Computed values

[r2SCAN] InGaZnO4 in the amorphous phase, O atom (bonded to 2 In and 1 Ga; 2.93 Å from the defect) at an O vacancy (charge 0; the missing O was bonded to 1 In and 3 Ga; nearest metals Ga at 1.8 Å, Ga at 2.3 Å, Ga at 2.3 Å, In at 2.4 Å and Ga at 3.6 Å) (remark: such values missed their lab check; a learned potential made the glass; it may ionize in a larger cell): quadrupole coupling C_Q of ¹⁷O = 5.82 MHz, field-gradient asymmetry η = 0.28